| crystal | space group | method | remark | structural energy difference relative to the P2/m form [meV per atom] |
|---|---|---|---|---|
| NbTiN2 | I41/amd, #141 | PET-OMat-S (machine-learned potential) | - | 8.93 |
| orthorhombic perovskite ScLaO3 | - | r²SCAN | doubtful: it includes the strain energy of another functional's geometry | -220.2 |
| BiSb | P63/mmc | RPBE | doubtful: it includes the strain energy of another functional's geometry | 81.59 |
| NiCo3 | P63/mmc, #194 | EAM (force field) | - | 53.22 |
| Fe3Mn | P-6m2, #187 | PET-OMat-S (machine-learned potential) | - | -12.46 |
| FeNi3 | I4/mmm, #139 | PET-OMat-S (machine-learned potential) | - | -33.11 |
| MoNb | Pm-3m, #221 | TPSS | doubtful: it includes the strain energy of another functional's geometry | -61.63 |
| CsCl-type WTa | - | r²SCAN | doubtful: it includes the strain energy of another functional's geometry | -48.34 |
| GaIn3N4 | P3m1, #156 | GFN1-xTB (tight binding) | - | -156.2 |
| CsCl-type AuLi | Pm-3m, #221 | SCAN | doubtful: it includes the strain energy of another functional's geometry | -55.80 |
| NiCo | R-3m, #166 | PET-OMat-S (machine-learned potential) | - | 6.36 |